Computed values

## the reaction CH3OH* → CH3* + OH* on Mo(110) precovered with 1.8 CH2CHCHCH2 per nm², 1.12 nm² cell
harmonic transition-state theory on RPBE//rev-vdW-DF2 results
remark: the layer has a lower arrangement that the search missed
log10 of the forward rate constant in s⁻¹ at 200 °C: 4.3
log10 of the forward rate constant in s⁻¹ at 300 °C: 6.0
log10 of the forward rate constant in s⁻¹ at 400 °C: 7.2
log10 of the site-normalized backward rate constant in s⁻¹ at unit coverages, 300 °C: -7.8

## reaction Ni(CH2CHCH2)(Cp)* → Ni(Cp)* + CH2CHCH2* on Al-terminated NiAl(100)
harmonic transition-state theory on r2SCAN+rVV10//rev-vdW-DF2 results
remark: the same calculation in rev-vdW-DF2 missed its lab check on barriers; the saddle has no imaginary mode on a rigid slab; the barrier may be too low, as DFT didn't follow the whole path
log10 of the forward rate constant in s⁻¹ at 200 °C: 11.1
log10 of the forward rate constant in s⁻¹ at 300 °C: 11.3
log10 of the forward rate constant in s⁻¹ at 400 °C: 11.5
log10 of the site-normalized backward rate constant in s⁻¹ at unit coverages, 300 °C: -0.1
log10 of the reactive sticking probability at 300 °C: 0.0

## reaction Ir(Me-amd)(CO)2* → Ir(CO)2* + Me-amd* on Ir(111) precovered with 1.9 Me-amd per nm², 1.61 nm² cell, Me-amd: N,N'-dimethylacetamidinate
harmonic transition-state theory on rev-vdW-DF2 results
remark: this method missed its lab check on clean surfaces' barriers; DFT didn't follow the whole path; may be too fast, as any rise to the separated fragments isn't counted
log10 of the forward rate constant in s⁻¹ at 200 °C: 10.5
log10 of the forward rate constant in s⁻¹ at 300 °C: 11.2
log10 of the forward rate constant in s⁻¹ at 400 °C: 11.6
log10 of the reactive sticking coefficient at 300 °C, neglecting site blocking by the layer: 0.0

## surface reaction CH₃CN_ads → CH₂CN_ads + H_ads on NiSi(010) terminated by both Ni and Si atoms (axis convention b < a < c)
harmonic transition-state theory on rev-vdW-DF2 results
remark: this method missed its lab check on barriers
log10 of the forward rate constant in s⁻¹ at 200 °C: 1.4
log10 of the forward rate constant in s⁻¹ at 300 °C: 3.2
log10 of the forward rate constant in s⁻¹ at 400 °C: 4.5
log10 of the site-normalized backward rate constant in s⁻¹ at unit coverages, 300 °C: 4.8
log10 of the reactive sticking probability at 300 °C: 0.0

## the reaction RuCl4* → RuCl3* + Cl* on Ru(0001) precovered with 9.8 O per nm², 1.02 nm² cell
harmonic transition-state theory on r2SCAN+rVV10//rev-vdW-DF2 results
remark: the same calculation in rev-vdW-DF2 missed its lab check on clean surfaces' barriers; may be too fast, as any rise to the separated fragments isn't counted; may be bound too weakly, as this method favours another spin
log10 of the forward rate constant in s⁻¹ at 200 °C: 9.5
log10 of the forward rate constant in s⁻¹ at 300 °C: 10.2
log10 of the forward rate constant in s⁻¹ at 400 °C: 10.6
log10 of the reactive sticking coefficient at 300 °C, neglecting site blocking by the layer: 0.0

## the reaction CCO* → CO* + C* on Rh(100)
harmonic transition-state theory on rev-vdW-DF2 results
remark: this method missed its lab check on barriers
log10 of the forward rate constant in s⁻¹ at 200 °C: 8.6
log10 of the forward rate constant in s⁻¹ at 300 °C: 9.3
log10 of the forward rate constant in s⁻¹ at 400 °C: 9.8
log10 of the site-normalized backward rate constant in s⁻¹ at unit coverages, 300 °C: -0.5

## the reaction Ru(CH3CH(CH2)CH3)F4* + H* → RuF4* + CH3CH(CH3)CH3* on Al/Ru-terminated RuAl(110)
harmonic transition-state theory on r2SCAN+rVV10//rev-vdW-DF2 results
remark: the same calculation in rev-vdW-DF2 missed its lab check on barriers; a much lower path may exist; the slab's lower magnetic state isn't used
base-10 logarithm of the per-site forward rate constant in s⁻¹ at 200 °C and unit coverages: -3.6
base-10 logarithm of the per-site forward rate constant in s⁻¹ at 300 °C and unit coverages: -0.7
base-10 logarithm of the per-site forward rate constant in s⁻¹ at 400 °C and unit coverages: 1.3

## elementary step AlH(CH₃)₂(ads) + CuCl(ads) → AlH(CH₃)₂Cl(ads) + Cu(ads) on θ-CuAl₂(101) (Al/Cu termination)
harmonic transition-state theory on RPBE//rev-vdW-DF2 results
remark: further bonds break past the saddle
base-10 logarithm of the per-site forward rate constant in s⁻¹ at 200 °C and unit coverages: 9.5
base-10 logarithm of the per-site forward rate constant in s⁻¹ at 300 °C and unit coverages: 10.0
base-10 logarithm of the per-site forward rate constant in s⁻¹ at 400 °C and unit coverages: 10.3

## AlHI₂* → AlI₂* + H* on Al/Cu-terminated η2-CuAl(001) (axes b < c < a)
harmonic transition-state theory on rev-vdW-DF2 results
remark: this method missed its lab check on barriers
log10 of the forward rate constant in s⁻¹ at 200 °C: 7.7
log10 of the forward rate constant in s⁻¹ at 300 °C: 8.7
log10 of the forward rate constant in s⁻¹ at 400 °C: 9.4
log10 of the site-normalized backward rate constant in s⁻¹ at unit coverages, 300 °C: 9.2
log10 of the reactive sticking probability at 300 °C: 0.0

## bond cleavage in adsorbed SiH₂CH₃ yielding SiHCH₃* + H* on the Mo/Si termination of tetragonal MoSi₂(110)
harmonic transition-state theory on r2SCAN+rVV10//rev-vdW-DF2 results
remark: the same calculation in rev-vdW-DF2 missed its lab check on barriers
log10 of the forward rate constant in s⁻¹ at 200 °C: 11.4
log10 of the forward rate constant in s⁻¹ at 300 °C: 11.7
log10 of the forward rate constant in s⁻¹ at 400 °C: 11.9
log10 of the site-normalized backward rate constant in s⁻¹ at unit coverages, 300 °C: 7.4

## CH₃CH(CH₂)CH₃ ligand loss from adsorbed Al(CH₃CH(CH₂)CH₃)3, Al(CH₃CH(CH₂)CH₃)3* → Al(CH₃CH(CH₂)CH₃)2* + CH₃CH(CH₂)CH₃*, on the Al-terminated Ni₂Al₃(101̄1) surface
harmonic transition-state theory on r2SCAN+rVV10//rev-vdW-DF2 results
remark: the same calculation in rev-vdW-DF2 missed its lab check on barriers
log10 of the forward rate constant in s⁻¹ at 200 °C: 12.1
log10 of the forward rate constant in s⁻¹ at 300 °C: 12.3
log10 of the forward rate constant in s⁻¹ at 400 °C: 12.3
log10 of the site-normalized backward rate constant in s⁻¹ at unit coverages, 300 °C: 3.5
log10 of the reactive sticking probability at 300 °C: 0.0

## splitting of Ni(CH₂CHCH₂)₂* into Ni(CH₂CHCH₂)* and CH₂CHCH₂* on the silicon-terminated (111) face of NiSi₂ already carrying 7.8 adsorbed hydrogen atoms per square nanometer, 1.15 nm² cell
harmonic transition-state theory on optB88-vdW//rev-vdW-DF2 results
remark: the same calculation in rev-vdW-DF2 missed its lab check on clean surfaces' barriers; the layer rearranges into a higher form than its reference, and a lower one may exist; may be too fast, as any rise to the separated fragments isn't counted
log10 of the forward rate constant in s⁻¹ at 200 °C: 9.7
log10 of the forward rate constant in s⁻¹ at 300 °C: 10.4
log10 of the forward rate constant in s⁻¹ at 400 °C: 10.9

## reaction Zr(CH3)CpCl2* + H* → ZrCpCl2* + CH4* on Al-terminated D023-ZrAl3(110)
harmonic transition-state theory on rev-vdW-DF2 results
remark: this method missed its lab check on barriers
base-10 logarithm of the per-site forward rate constant in s⁻¹ at 200 °C and unit coverages: 4.0
base-10 logarithm of the per-site forward rate constant in s⁻¹ at 300 °C and unit coverages: 5.6
base-10 logarithm of the per-site forward rate constant in s⁻¹ at 400 °C and unit coverages: 6.7
log10 of the site-normalized backward rate constant in s⁻¹ at unit coverages, 300 °C: -2.2